Calculated properties

Within r2SCAN+rVV10, a shorted capacitor of polar (Pca21) Hf0.5Zr0.5O2 (111) between Rh(111) electrodes (6 cation planes thick, ordered alloy, fcc Rh strained to fit the film, abrupt single-domain model, polarization counted from cubic fluorite, polarized from bottom to top, with one O vacancy just above cation plane 5 from the bottom (by its place in the cubic fluorite), on a site that is threefold in the bulk, one per 45 Å², neutral cell, planes counted from the interface that the polarization points away from) (remark: not checked against measurements; the defect is spread over several sites) is found to have an average cation Bader charge in cation layer 1 of 2.59 e, an average cation Bader charge in cation layer 2 of 2.67 e, an average cation Bader charge in cation layer 3 of 2.67 e, an average cation Bader charge in cation layer 4 of 2.67 e, an average cation Bader charge in cation layer 5 of 2.66 e and an average cation Bader charge in cation layer 6 of 2.46 e. Within r2SCAN with HSE06 band edges, rhenium replacing hafnium in HfO2 (hafnia) (space group Pca2_1) is found to have a 0–0 transition energy for electron capture starting from charge state +1 of 3.08 eV, a relaxation energy E_rel (electron capture, initial charge +1) of 1.45 eV, a mean phonon energy of the q → q − 1 electron-capture transition with q = +1 of 58 meV, a Huang–Rhys factor (lower bound) for electron capture in the +1 charge state of 25.2, a classical energy barrier to non-radiative electron capture by the defect in charge state +1 of 0.46 eV and a PL FWHM (300 K, electron capture, initial charge +1) of 0.76 eV. gaseous Nb(N(CH3)2)5 (partial pressure 10 Pa in 100 Pa of N2) was studied in unimolecular rate theory on ωB97M-V//PBE0-D3(BJ) (remark: this method missed its lab check on main-group rates), where its upper bound on the total one-step unimolecular decomposition rate constant, as log10(k/s⁻¹), at 100 °C equals -5.1, its upper bound on the total one-step unimolecular decomposition rate constant, as log10(k/s⁻¹), at 200 °C equals -1.1, its upper bound on the total one-step unimolecular decomposition rate constant, as log10(k/s⁻¹), at 300 °C equals 2.0, its upper bound on the total one-step unimolecular decomposition rate constant, as log10(k/s⁻¹), at 400 °C equals 4.5 and its temperature where the upper bound to the summed rate of one-step unimolecular decomposition pathways equals 0.01 s⁻¹ equals 175 °C. Within r2SCAN+rVV10, a full inhibitor layer of aniline (bound by aniline → C6H6N* + H*, opening a bond of the surface) on amorphous SiO2 dried to 1.4 free OH per nm², with strained Si atoms exposed (surface cell area 1.45 nm², 1.4 molecules nm⁻²) (remark: this method missed its lab check on layers' densities and losses; one more molecule would fit; one patch of a glass that a learned potential made; sensitive to the site; the slab has a lower form) is found to have an average energy change of the reaction per molecule of -2.21 eV.